Simulation summary

hexagonal tricopper silicide in No. 194
functional: r²SCAN, from the Fermi surface
average plasma frequency: 7.09 eV

Heusler Co2MnGa in Fm-3m
functional: r²SCAN, from the Fermi surface
average plasma frequency: 3.18 eV

orthorhombic SiTiW in No. 62
functional: r²SCAN, from the Fermi surface
average plasma frequency: 3.22 eV

CaCu5 in P6/mmm
functional: r²SCAN, from the Fermi surface
average plasma frequency: 6.49 eV

ErNiAl in P-62m
functional: r²SCAN, from the Fermi surface
average plasma frequency: 4.17 eV

tetragonal Al<sub>2</sub>Ta in No. 141
functional: r²SCAN, from the Fermi surface
average plasma frequency: 3.00 eV

rhombohedral Bi<sub>4</sub>S<sub>2</sub>Se in No. 166
functional: r²SCAN+D4, from the Fermi surface
average plasma frequency: 1.34 eV

NiAs-type IrSn in No. 194
functional: r²SCAN, from the Fermi surface
average plasma frequency: 6.43 eV